First-principles data

formula  symmetry  case  method  result
SnTa2O6  C2/c  (001) surface, ending in O over O and O  r2SCAN meta-GGA  perpendicular relaxation of the outermost oxygen atoms away from the slab's central plane -0.14 Å
orthorhombic Sc5AsSe4  Immm, orthorhombic  (011)-oriented surface, outermost layer a half-occupied layer of Sc, subsurface Se, Sc, Se, Sc and As  r2SCAN meta-GGA  perpendicular relaxation of the outermost scandium atoms away from the slab's central plane -0.36 Å
hexagonal Li2O2  P63/mmc  (10-11) surface, ending in half a plane of Li over Li and O  r2SCAN meta-GGA  perpendicular relaxation of the outermost lithium atoms away from the slab's central plane -0.41 Å
rhombohedral NaN3  R-3m, rhombohedral  (01-12)-oriented surface, outermost layer N, subsurface NaN  r2SCAN meta-GGA  perpendicular relaxation of the outermost nitrogen atoms away from the slab's central plane -0.26 Å
BaSrMgAsP  Cmc21  (010) surface, ending in Ba over As  r²SCAN+rVV10  perpendicular relaxation of the outermost barium atoms away from the slab's central plane -0.25 Å
monoclinic Y2CoF8  C2/m, monoclinic  (11-1)-oriented surface, outermost layer F, subsurface YF, F and F  r²SCAN+U  perpendicular relaxation of the outermost fluorine atoms away from the slab's central plane -0.23 Å
triclinic C24H28B2CaN16O2  P-1, triclinic  (1-11)-oriented surface, outermost layer H (out of CH2), subsurface CN (out of C2H2N), H, C2H2N, CH2 (out of C2H2N), H, C2N, H, CH (out of CH2) and HO  r²SCAN+rVV10  perpendicular relaxation of the outermost hydrogen atoms away from the slab's central plane 0.00 Å
tetragonal AgAuF4  I4/mcm, tetragonal  (001)-oriented surface, outermost layer a half-occupied layer of Au, subsurface 2 F  r2SCAN meta-GGA  perpendicular relaxation of the outermost gold atoms away from the slab's central plane -1.06 Å
monoclinic Pt3Ge  C2/m, monoclinic  (110)-oriented surface, outermost layer Pt, subsurface Pt2Ge  r2SCAN meta-GGA  perpendicular relaxation of the outermost platinum atoms away from the slab's central plane -0.20 Å
CePdTl  P-62m  (10-10) surface, ending in half a plane of CePdTl over Tl  r2SCAN meta-GGA  perpendicular relaxation of the outermost cerium atoms away from the slab's central plane -0.28 Å; perpendicular relaxation of the outermost palladium atoms away from the slab's central plane -0.57 Å; perpendicular relaxation of the outermost thallium atoms away from the slab's central plane 0.00 Å
Ruddlesden-Popper SrLa2Al2O7  -  (001)-oriented surface, outermost layer O, subsurface La  r2SCAN meta-GGA  perpendicular relaxation of the outermost oxygen atoms away from the slab's central plane -0.12 Å
tetragonal ordered RhIn0.75Ga0.25  P4/mmm, tetragonal  (100)-oriented surface, outermost layer a half-occupied layer of Rh, subsurface In3Ga  r2SCAN meta-GGA  perpendicular relaxation of the outermost rhodium atoms away from the slab's central plane -0.32 Å
orthorhombic ZnSnAsP  I212121, orthorhombic  (001)-oriented surface, outermost layer a half-occupied layer of As, subsurface Sn  r2SCAN meta-GGA  perpendicular relaxation of the outermost arsenic atoms away from the slab's central plane 0.06 Å
cubic Si7C  P-43m, cubic  (110)-oriented surface, outermost layer a half-occupied layer of Si, subsurface Si  r2SCAN meta-GGA  perpendicular relaxation of the outermost silicon atoms away from the slab's central plane -0.29 Å
orthorhombic FeGaAl  Pmmm, orthorhombic  (011)-oriented surface, outermost layer a half-occupied layer of Fe, subsurface GaAl  r2SCAN meta-GGA  perpendicular relaxation of the outermost iron atoms away from the slab's central plane -0.21 Å
C18H10N4O4Zn  P-1  (01-1) surface, ending in H (out of OH) over H (out of ZnCH), C, C, H, half a plane of C, N, ZnC (out of ZnCH), C, O (out of OH) and N  r²SCAN+rVV10  perpendicular relaxation of the outermost hydrogen atoms away from the slab's central plane -0.06 Å
hexagonal Ba3N  P63/mcm, hexagonal  (21-30)-oriented surface, outermost layer Ba, subsurface Ba, Ba and 2 N  r²SCAN+rVV10  perpendicular relaxation of the outermost barium atoms away from the slab's central plane -0.07 Å
tetragonal Ag3SbS4  I-42m, tetragonal  (001)-oriented surface, outermost layer a half-occupied layer of Ag, subsurface 2 S  r2SCAN meta-GGA  perpendicular relaxation of the outermost silver atoms away from the slab's central plane -1.20 Å
monoclinic Ba3Ca2Si2N6  C2/c, monoclinic  (001)-oriented surface, outermost layer Ba, subsurface N  r2SCAN meta-GGA  perpendicular relaxation of the outermost barium atoms away from the slab's central plane -0.11 Å
orthorhombic BeB2C2  Pmmn, orthorhombic  (231)-oriented surface, outermost layer BeB4, subsurface BeC4 and BeB4  r2SCAN meta-GGA  perpendicular relaxation of the outermost beryllium atoms away from the slab's central plane -0.34 Å
cubic perovskite BaZrO3  -  (110)-oriented surface, outermost layer a half-occupied layer of O, subsurface BaZrO  r2SCAN meta-GGA  perpendicular relaxation of the outermost oxygen atoms away from the slab's central plane -0.44 Å
AgAu3Zn2  Cmmm  (110) surface, ending in half a plane of Ag over Au  r2SCAN meta-GGA  perpendicular relaxation of the outermost silver atoms away from the slab's central plane -0.20 Å
tetragonal YAgBi2  P4/nmm, tetragonal  (101)-oriented surface, outermost layer Bi, subsurface AgBi  r²SCAN+rVV10  perpendicular relaxation of the outermost bismuth atoms away from the slab's central plane -0.04 Å
La3Ni4P4O2  I4/mmm  (1114) surface, ending in P over LaNi2P  r2SCAN meta-GGA  perpendicular relaxation of the outermost phosphorus atoms away from the slab's central plane -0.22 Å